First-principles data

formula; space group; theory; remark; result
BaSrGe₂O₆; Fm3̄m, #225; rigid-ion Morse (force field); -; "shear modulus (Hill average) 101.9 GPa; Young's modulus (Hill average) 260.1 GPa; Poisson's ratio (Hill average) 0.276; longitudinal speed of sound in a polycrystal 7.035 km/s; transverse speed of sound in a polycrystal 3.912 km/s; elastic Debye temperature 572.5 K"
SrBaO₄; C2/m, #12; PET-MAD-S 1.6 (machine-learned potential); -; "shear modulus (Hill average) 43.55 GPa; Young's modulus (Hill average) 110.1 GPa; Poisson's ratio (Hill average) 0.264; longitudinal speed of sound in a polycrystal 5.082 km/s; transverse speed of sound in a polycrystal 2.877 km/s; elastic Debye temperature 384.6 K"
TiNiAg; I4mm, #107; PET-OMat-S (machine-learned potential); -; "shear modulus (Hill average) 53.02 GPa; Young's modulus (Hill average) 140.2 GPa; elastic constant C11 176.0 GPa; elastic constant C12 135.3 GPa; elastic constant C13 94.19 GPa; elastic constant C33 187.2 GPa"
CuGa₃As₂Se₂; P4̄m2, #115; DFT-r2SCAN; -; "shear modulus (Hill average) 38.58 GPa; Young's modulus (Hill average) 98.05 GPa; elastic constant C11 133.2 GPa; elastic constant C12 27.36 GPa; elastic constant C13 53.66 GPa"
AlNbO₄; F4̄3m, #216; DFT-PBEsol; -; "shear modulus (Hill average) 20.51 GPa; Young's modulus (Hill average) 57.47 GPa; elastic constant C11 113.9 GPa; elastic constant C12 87.66 GPa; elastic constant C44 27.68 GPa"
Ni₅ZnAl₂; Cmmm, #65; SevenNet-l3i5 (machine-learned potential); -; "shear modulus (Hill average) 63.14 GPa; Young's modulus (Hill average) 169.7 GPa; Poisson's ratio (Hill average) 0.344; longitudinal speed of sound in a polycrystal 6.010 km/s; transverse speed of sound in a polycrystal 2.931 km/s; elastic Debye temperature 432.3 K"
V₃Ta₂NbC₆; P4mm, #99; SevenNet-0 (machine-learned potential); -; "shear modulus (Hill average) 94.27 GPa; Young's modulus (Hill average) 257.5 GPa; elastic constant C11 436.5 GPa; elastic constant C12 307.9 GPa; elastic constant C13 191.6 GPa; elastic constant C33 629.4 GPa"
MoMn₃Ge₂C₂; P3m1, #156; SevenNet-l3i5 (machine-learned potential); -; "shear modulus (Hill average) 44.63 GPa; Young's modulus (Hill average) 123.0 GPa; elastic constant C11 214.7 GPa; elastic constant C12 133.4 GPa; elastic constant C13 148.1 GPa; elastic constant C33 223.7 GPa"
Zn3S2Te; P3m1; Stillinger-Weber (force field); -; "shear modulus (Hill average) 36.89 GPa; Young's modulus (Hill average) 99.13 GPa; elastic constant C11 190.3 GPa; elastic constant C12 94.87 GPa; elastic constant C13 68.93 GPa; elastic constant C33 131.0 GPa"
K₄H₄TeSSe₂; Cm, #8; PET-OMat-S+D3(BJ) (machine-learned potential); -; "shear modulus (Hill average) 5.80 GPa; Young's modulus (Hill average) 15.30 GPa; Poisson's ratio (Hill average) 0.318; longitudinal speed of sound in a polycrystal 2.880 km/s; transverse speed of sound in a polycrystal 1.488 km/s; elastic Debye temperature 169.1 K"
Cs2PtI2Br2; Pmm2; SevenNet-0 (machine-learned potential); -; "shear modulus (Hill average) 3.92 GPa; Young's modulus (Hill average) 10.17 GPa; Poisson's ratio (Hill average) 0.297; longitudinal speed of sound in a polycrystal 1.781 km/s; transverse speed of sound in a polycrystal 0.958 km/s; elastic Debye temperature 87.29 K"
Ag2SrO2; C2/c; DFT-r2SCAN; doubtful: the cell is unstable against strain in DFT; "shear modulus (Hill average) 18.04 GPa; Young's modulus (Hill average) 50.10 GPa; Poisson's ratio (Hill average) 0.389; longitudinal speed of sound in a polycrystal 3.849 km/s; transverse speed of sound in a polycrystal 1.644 km/s; elastic Debye temperature 216.5 K"
Ir₂CdGa; P4/mmm, #123; MACE-MPA-0 (machine-learned potential); doubtful: it relaxed to a cell whose proportions differ from the given one's by over 8%; "shear modulus (Hill average) 63.48 GPa; Young's modulus (Hill average) 169.0 GPa; elastic constant C11 311.4 GPa; elastic constant C12 91.11 GPa; elastic constant C13 145.8 GPa; elastic constant C33 167.0 GPa"
RbAlSe₂; R3̄m, #166; PET-OMat-S (machine-learned potential); -; "shear modulus (Hill average) 22.53 GPa; Young's modulus (Hill average) 57.06 GPa; elastic constant C11 70.47 GPa; elastic constant C12 29.98 GPa; elastic constant C13 20.47 GPa; elastic constant C33 83.76 GPa"
BeHg₂O₃; Imm2, #44; MACE-MPA-0+D3(BJ) (machine-learned potential); -; "shear modulus (Hill average) 27.35 GPa; Young's modulus (Hill average) 76.14 GPa; Poisson's ratio (Hill average) 0.392; longitudinal speed of sound in a polycrystal 3.989 km/s; transverse speed of sound in a polycrystal 1.682 km/s; elastic Debye temperature 240.1 K"
Cs₃TlIn₂O₆; C2/m, #12; MACE-MPA-0+D3(BJ) (machine-learned potential); -; "shear modulus (Hill average) 36.81 GPa; Young's modulus (Hill average) 95.94 GPa; highest zone-centre vibration of the computed cell 412.8 cm⁻¹; energy of mixing from CsTlO2 and CsInO2 in the R-3m structure -6.048 meV/atom; Poisson's ratio (Hill average) 0.303; longitudinal speed of sound in a polycrystal 4.237 km/s"
HgCdSSe; R3m, #160; DFT (LDA); -; "shear modulus (Hill average) 16.27 GPa; Young's modulus (Hill average) 44.78 GPa; elastic constant C11 88.46 GPa; elastic constant C12 49.52 GPa; elastic constant C13 43.21 GPa; elastic constant C33 92.74 GPa"
In₃Al₂P₂Sb₃; R3m, #160; PET-MAD-S 1.6 (machine-learned potential); -; "shear modulus (Hill average) 25.13 GPa; Young's modulus (Hill average) 65.27 GPa; elastic constant C11 86.32 GPa; elastic constant C12 35.14 GPa; elastic constant C13 33.97 GPa; elastic constant C33 109.9 GPa"
AgTlS; P6̄m2, #187; DFT-PBEsol; -; "shear modulus (Hill average) 12.50 GPa; Young's modulus (Hill average) 34.51 GPa; Poisson's ratio (Hill average) 0.380; longitudinal speed of sound in a polycrystal 2.806 km/s; transverse speed of sound in a polycrystal 1.234 km/s; elastic Debye temperature 145.4 K"
RbKLiRhH₆; P3m1, #156; PET-OMAD-S (machine-learned potential); -; "shear modulus (Hill average) 9.38 GPa; Young's modulus (Hill average) 23.69 GPa; elastic constant C11 34.91 GPa; elastic constant C12 11.40 GPa; elastic constant C13 -1.05 GPa; elastic constant C33 62.56 GPa"
Ba4Hg2BiAsSb2; Pm; PET-OMAD-S (machine-learned potential); -; "shear modulus (Hill average) 11.56 GPa; Young's modulus (Hill average) 30.65 GPa; highest zone-centre vibration of the computed cell 155.9 cm⁻¹; Poisson's ratio (Hill average) 0.326; longitudinal speed of sound in a polycrystal 2.541 km/s; transverse speed of sound in a polycrystal 1.292 km/s"
In₂SnBr₂I₂; C2/m, #12; DFT-r2SCAN; -; "shear modulus (Hill average) 5.50 GPa; Young's modulus (Hill average) 14.74 GPa; Poisson's ratio (Hill average) 0.340; longitudinal speed of sound in a polycrystal 2.186 km/s; transverse speed of sound in a polycrystal 1.077 km/s"
Al₂SnTe; I4̄2d, #122; PET-OMat-S (machine-learned potential); -; "shear modulus (Hill average) 23.37 GPa; Young's modulus (Hill average) 58.43 GPa; elastic constant C11 60.23 GPa; elastic constant C12 29.53 GPa; elastic constant C13 27.19 GPa; elastic constant C33 62.36 GPa"
ScYO₃; R3̄, #148; DFT-PBEsol; -; "shear modulus (Hill average) 70.41 GPa; Young's modulus (Hill average) 184.8 GPa; elastic constant C11 287.5 GPa; elastic constant C12 146.3 GPa; elastic constant C13 105.2 GPa"
Zn₆SSe₂Te₃; P3m1, #156; PET-OMAD-S (machine-learned potential); -; "shear modulus (Hill average) 25.30 GPa; Young's modulus (Hill average) 65.94 GPa; elastic constant C11 91.18 GPa; elastic constant C12 41.45 GPa; elastic constant C13 32.06 GPa; elastic constant C33 109.5 GPa"
Ba2H2BrCl3; Pm; PET-OMat-S (machine-learned potential); -; "shear modulus (Hill average) 9.26 GPa; Young's modulus (Hill average) 24.94 GPa; highest zone-centre vibration of the computed cell 4263 cm⁻¹; energy of mixing from BaHBr2 and BaHCl2 in the P2/m structure 6.398 meV/atom; Poisson's ratio (Hill average) 0.347; longitudinal speed of sound in a polycrystal 3.327 km/s"
CuNbF₆; Fm3̄m, #225; DFT-PBEsol; -; "shear modulus (Hill average) 7.71 GPa; Young's modulus (Hill average) 22.04 GPa; elastic constant C11 68.65 GPa; elastic constant C12 44.30 GPa; elastic constant C44 5.63 GPa"
InGa₃Sb₄; R3m, #160; DFT (LDA); -; "shear modulus (Hill average) 28.50 GPa; Young's modulus (Hill average) 72.36 GPa; elastic constant C11 92.56 GPa; elastic constant C12 33.49 GPa; elastic constant C13 29.00 GPa; elastic constant C33 102.7 GPa"
BaSrCdB₂O₆; Cm, #8; DFT-PBEsol; -; "shear modulus (Hill average) 37.63 GPa; Young's modulus (Hill average) 99.41 GPa; Poisson's ratio (Hill average) 0.321; longitudinal speed of sound in a polycrystal 5.159 km/s; transverse speed of sound in a polycrystal 2.650 km/s"
Cd₄HgSe₅; I4̄, #82; DFT-PBEsol; -; "shear modulus (Hill average) 15.21 GPa; Young's modulus (Hill average) 41.58 GPa; elastic constant C11 68.25 GPa; elastic constant C12 41.23 GPa; elastic constant C13 46.14 GPa"
SrBiSe₃; C2/m, #12; PET-OMat-S (machine-learned potential); -; "shear modulus (Hill average) 5.47 GPa; Young's modulus (Hill average) 15.04 GPa; Poisson's ratio (Hill average) 0.375; longitudinal speed of sound in a polycrystal 2.321 km/s; transverse speed of sound in a polycrystal 1.038 km/s; elastic Debye temperature 106.7 K"
Nb₅Ni; P4/mmm, #123; SevenNet-l3i5 (machine-learned potential); -; "shear modulus (Hill average) 33.01 GPa; Young's modulus (Hill average) 93.00 GPa; elastic constant C11 231.0 GPa; elastic constant C12 141.6 GPa; elastic constant C13 146.2 GPa; elastic constant C33 201.0 GPa"